Computed values

Formula & Symmetry & Functional & Inverse screening length [Å⁻¹] \\
\hline
calcia (CaO) & - & a fit to the RPA's screening (on r²SCAN's bands) & 1.44 \\
SrCa2Sb2 & No. 164 & a fit to the RPA's screening (on r²SCAN's bands) & 1.11 \\